DFT results

Q: What does MACE-MPA-0 (machine-learned potential) give for neutral Li in an interstitial position (Li_i) in cubic TlMnCl3 (30-atom cell, from the pure elements)?
A: The defect formation energy is -0.86 eV.

Q: What does r2SCAN+rVV10 give for a neutral Al vacancy (12-fold site) in CoAl3 [Cmcm] (24-atom cell, Co-rich) (remark: doubtful: the cells may be in different spin or electronic states, so their differences needn't come from the stated change)?
A: The defect formation energy is 1.43 eV.

Task: estimate the PBEsol result for a neutral Cd-on-Zn antisite (site 1 of 2) in CdZnSe2 [R3m] (32-atom cell, from the pure elements).
Answer: defect formation energy 0.18 eV

Task: estimate the r2SCAN-L result for a neutral N interstitial in Ta4Al2CN [P-3m1] (32-atom cell, from the pure elements) (remark: doubtful: it includes the strain energy of another functional's geometry).
Answer: defect formation energy -1.42 eV

Task: estimate the PET-OMat-S (machine-learned potential) result for neutral antisite Fe on the Ni sublattice (Fe_Ni) in MnFe2Ni [I4/mmm] (36-atom cell, from the pure elements).
Answer: defect formation energy 0.19 eV

Q: What does PET-OMat-S (machine-learned potential) give for a neutral Sn vacancy (V_Sn) in AgCuNiSn [P2_1/m] (32-atom cell, from the pure elements)?
A: The defect formation energy is 1.01 eV.

Task: estimate the PBEsol result for a neutral Y vacancy (V_Y) in LaYSeS [R3m] (28-atom cell, from the pure elements).
Answer: defect formation energy 2.24 eV

Task: estimate the HSE06 result for a neutral O vacancy (6-fold site) in Na2NiO2 [Cmc21] (30-atom cell, from the pure elements) (remark: doubtful: it includes the strain energy of another functional's geometry).
Answer: defect formation energy 4.49 eV

Task: estimate the HSE06 result for a neutral S vacancy (next to 2 Pb, 3 Rb and 1 Th) in Rb2ThPbS4 [P2/m] (32-atom cell, from the pure elements) (remark: doubtful: it includes the strain energy of another functional's geometry).
Answer: defect formation energy 3.73 eV

Task: estimate the OFR2 result for a neutral Sn self-interstitial (Sn_i) in Y4InSnC2 [P-6m2] (32-atom cell, from the pure elements) (remark: doubtful: it includes the strain energy of another functional's geometry).
Answer: defect formation energy -1.15 eV

Task: estimate the PBEsol result for a neutral Al vacancy (V_Al) (13-fold site) in RuGa2Al6 [P31m] (27-atom cell, from the pure elements).
Answer: defect formation energy 0.81 eV

Task: estimate the MS-B86bl result for a neutral Pt vacancy (site 1 of 3) in Ca2Pt4AgGa3 [P-4m2] (30-atom cell, from the pure elements) (remark: doubtful: it includes the strain energy of another functional's geometry).
Answer: defect formation energy 2.02 eV

Q: What does SCAN+rVV10 give for neutral antisite Mg on the Ni sublattice (Mg_Ni) in MgScNi4 [F-43m] (24-atom cell, from the pure elements) (remark: doubtful: it includes the strain energy of another functional's geometry)?
A: The defect formation energy is 0.90 eV.

Task: estimate the r2SCAN result for a neutral Ga vacancy (V_Ga) (next to 1 Ga, 2 S and 1 Se) in a sheet of ordered GaTe0.25Se0.25S0.5 (32-atom cell, from the pure elements) (remark: doubtful: it includes the strain energy of another functional's geometry).
Answer: defect formation energy 3.01 eV

Q: What does PET-OMAD-S (machine-learned potential) give for a neutral Cu vacancy (V_Cu) in Pt2CuZn [R-3m] (36-atom cell, from the pure elements)?
A: The defect formation energy is 1.10 eV.

Task: estimate the r2SCAN+D3(BJ) result for neutral antisite Sr on the Cs sublattice (Sr_Cs) in CsSrF3 [P4/mbm] (40-atom cell, from the pure elements) (remark: doubtful: it includes the strain energy of another functional's geometry).
Answer: defect formation energy 1.25 eV